{"compound": "fluorite CeO₂", "system": "cerium-site copper", "method": "DFT-r2SCAN", "remark": "the spin is unsure; a lower state may be missing; this charge state isn't settled", "m_loc(Cu), q = -2, PAW-sphere projection [μ_B]": 0.57}